Calculated properties

When GaP₁₋ₓSbₓ (x = 0.375)/Ge₁₋ₓSnₓ (x = 0.03125) on Ge(110) is calculated with HSE06 + SOC (remark: the hole barrier from the first layer into the second missed its lab check), the calculated Eg(GaP₀.₆₂₅Sb₀.₃₇₅) is 1.361 eV. We ran HSE06 + SOC on InAs0.6875Sb0.3125/In0.5625Ga0.4375Sb on InAs0.6875Sb0.3125(001) and found that its calculated Eg(InAs₀.₆₈₇₅Sb₀.₃₁₂₅) is 0.073 eV. When InₓAl₁₋ₓN (x = 0.3125)/AlₓGa₁₋ₓN (x = 0.25) on ZnO(0001) is calculated with HSE06 + SOC (remark: the electron barrier from the first layer into the second missed its lab check), the calculated Eg(In₀.₃₁₂₅Al₀.₆₈₇₅N) is 3.193 eV.